First-principles data

| Compound | Symmetry | Case | Functional | Remark | Compression modulus [GPa] |
|---|---|---|---|---|---|
| RuCo3Ge3Si | R3 | - | PET-OMat-S (machine-learned potential) | - | 159 |
| hexagonal Cd$_3$S$_2$Te | P6$_3$mc | - | Stillinger-Weber (force field) | - | 53 |
| Cd2Mg4S3Se3 | P3m1 | - | DFT-r2SCAN | - | 55 |
| trigonal C$_3$N$_3$Ta$_4$V$_2$ | P3m1 | on the lattice of V2W4C3N3 | PET-OMat-S (machine-learned potential) | - | 379 |
| orthorhombic Ca$_2$PtO$_4$ (calcium platinum oxide) | Cmmm | - | BEEF-vdW | - | 92 |
| tetragonal SrMnSb (strontium manganese antimonide) | P4/nmm | at 4.5 GPa | SevenNet-l3i5 (machine-learned potential) | - | 45 |
| Fe2PdNi5 | Pmmm | - | EAM (force field) | - | 151 |
| SmLiO2 | R-3m | - | MACE-MPA-0 (machine-learned potential) | - | 93 |
| orthorhombic intermetallic Zr$_3$W | Immm | - | PET-OMat-S (machine-learned potential) | - | 100 |
| orthorhombic PuSi (plutonium silicide) | Pnma | - | DFT-PBEsol | - | 82 |
| triclinic InPS$_3$Se | P1 | - | DFT-HSE06 | - | 19 |
| orthorhombic Ni$_4$HfSi$_3$ (nickel hafnium silicide) | Cmm2 | - | DFT-PBEsol | - | 142 |
| Ru2CoAl3 | P4/mmm | - | DFT-r2SCAN | - | 211 |
| tetragonal Ta$_5$CoSi$_2$ (tantalum cobalt silicide) | P-4m2 | on the lattice of V5CoSi2 | PET-OMat-S (machine-learned potential) | - | 516 |
| rhombohedral TiInF$_6$ (titanium indium fluoride) | R-3 | - | SevenNet-l3i5 (machine-learned potential) | doubtful: it relaxed to a cell whose proportions differ from the given one's by over 8% | 44 |
| rhombohedral intermetallic PtCo$_3$Ga$_4$ | R3 | - | SevenNet-l3i5 (machine-learned potential) | - | 153 |
| Ag12Bi3Sn | P4/mmm | - | DFT-PBEsol | - | 94 |
| tetragonal CuTi$_2$Sb$_3$ (copper titanium antimonide) | P-4m2 | - | DFT-PBEsol | - | 106 |
| tetragonal intermetallic WPt$_4$Ag$_3$ | I4/mmm | - | DFT-PBEsol | - | 205 |
| MnH2 | Fm-3m | - | PET-OMat-S (machine-learned potential) | - | 95 |
| tetragonal Sr$_4$Sc$_2$C (strontium scandium carbide) | I4$_1$/amd | - | SevenNet-l3i5 (machine-learned potential) | - | 27 |
| monoclinic Hf$_3$PtS$_2$Se$_6$ | P2/m | - | PET-OMat-S+D3(BJ) (machine-learned potential) | - | 40 |
| rhombohedral C$_4$MgN$_8$Sn$_3$ | R-3m | - | DFT-HSE06 | - | 70 |
| InAg2Sn4 | C2/m | on the lattice of PdAg2Sn4 | DFT-PBEsol | - | 107 |